Computed values

the elementary step SiCl$_3$I* → SiCl$_3$* + I* on the Si-terminated (210) surface of TiSi (cell with b < c < a) was studied in rev-vdW-DF2 (remark: not checked against measurements), where its reaction energy relative to isolated adsorbed species, without coadsorbate interactions equals -1.75 eV. The reaction Ti(NMe2)4 → Ti(NMe2)3* + NMe2* (Ti(NMe2)4 = tetrakis(dimethylamido)titanium) on clean Cu(111) (0.88 nm² cell) was studied in optB88-vdW//r2SCAN+rVV10 (remark: not checked against measurements), where its reaction energy before product desorption, relative to the separated reactants, with the surface annealed equals -1.04 eV. the reaction Ti(CH3CH(CH3)O)2N* + H* → Ti(CH3CH(CH3)O)N* + CH3CH(CH3)OH* on N/Ti-terminated TiN(100) was studied in RPBE//rev-vdW-DF2 (remark: this method puts whole depositions too far uphill), where its reaction energy relative to isolated adsorbed species, without coadsorbate interactions equals 1.46 eV. Within r2SCAN+rVV10, the reaction Mo(CO)6 → Mo(CO)5* + CO* at a full inhibitor layer of pyridine (bound by pyridine → C5H4N* + ½ H2; 4.7 per nm²), less one molecule per cell, on clean W(110) (1.48 nm² cell) (remark: not checked against measurements; other bonds change too; the inhibitors move aside, over an unknown barrier) is found to have an adsorbed-product state energy with respect to the isolated reactants of -2.28 eV. the reaction CH3CHNHCH3* → CH3CNHCH3* + H* on Ru(10-15) was studied in r2SCAN+rVV10//rev-vdW-DF2 (remark: not checked against measurements), where its reaction energy relative to isolated adsorbed species, without coadsorbate interactions equals -0.14 eV. The etch step (*Si)SiF3 + *Si-F → *Si + *Si + SiF4(g) (SiF4 leaving, with a neighbour's F; once the site has reacted with 2 F2) on Si(111) with one F bonded to every outermost Si atom (1.15 nm² cell) was studied in HSE06-D3(BJ)//r2SCAN+rVV10 (remark: not checked against measurements; an adsorbed atom starts beneath the surface), where its energy of reaction to the adsorbed products, desorption energy not included equals -0.48 eV. the surface dissociation step SiI$_4$* + * → SiI$_3$* + I* on Ni/Si-terminated NiSi(111) was studied in optB88-vdW//rev-vdW-DF2 (remark: not checked against measurements), where its reaction energy relative to isolated adsorbed species, without coadsorbate interactions equals -1.87 eV. Within optB88-vdW//rev-vdW-DF2, the reaction CH2CHCHCH2O* + O* → CH2CHCHCHO* + OH* on Rh(111) (remark: not checked against measurements) is found to have a reaction energy relative to isolated adsorbed species, without coadsorbate interactions of -0.23 eV.